DFT results

HSE06 hybrid DFT predicts that the BiSiTe3 (0001) surface (P-31m, no. 162) (terminated by 3 Te over Si, from the bulk band edges) has an E_vac − E_VBM of 5.18 eV.
r2SCAN+rVV10 gives the In7AlSb8 (100) surface (F-43m, no. 216) (terminated by a half-occupied layer of In over 4 Sb) a mean in-plane tensile surface stress of 0.4 N/m.
HSE06 hybrid DFT predicts that substitutional Sb on the Te site in bismuth telluride (C2/m, no. 12) (crystallographic site 4i, (x, y, z) = (0.43, 0, 0.14)) has an ε(+1/0) − E_v of 0.54 eV and a donor ionization energy (+1/0) of 0.00 eV.
r2SCAN meta-GGA predicts that substitutional C on the Si site next to a Na interstitial defect in α-quartz silica (remark: the host may rearrange around C_Si–Na_i(-1); the host may rearrange around C_Si–Na_i(-2); some electrons of C_Si–Na_i(-2) may be the host's own; C_Si–Na_i can rearrange into a lower defect) has an ε(-1/-2) − E_v of 6.24 eV.
r2SCAN meta-GGA predicts that the Sn3Ge (100) surface (P-4m2, no. 115) (terminated by SnGe over 2 Sn) has a WF of 4.45 eV.
HSE06 hybrid DFT gives the Mg3Ta2O8 (001) surface (C2/c, no. 15) (terminated by Mg over O, from the bulk band edges) an E_vac − E_VBM of 8.52 eV.
HSE06 hybrid DFT predicts that substitutional Si on the Al site next to a N interstitial in aluminum nitride (remark: the host may rearrange around Si_Al–N_i(-2)) has an association energy for n-type limit, E_F = E_c (energy released on pairing) of 1.89 eV.
r2SCAN meta-GGA predicts that the (100) surface of L10 NiPt (P4/mmm) (ending in half a plane of Ni over Pt) has a magnetic moment within the atomic spheres of the uppermost Ni atoms of 1.09 Bohr magnetons and a magnetic moment within the atomic spheres of the uppermost Pt atoms of 0.36 Bohr magnetons.